Within r²SCAN+rVV10 with HSE06 band edges, Pnma Ir2Si(100) on P-43m Cu3NbSe4(100) (remark: this method failed a lab check: a barrier's change between two metals on one substrate) is found to have an electron barrier of 0.974 eV and a hole barrier of 1.17 eV.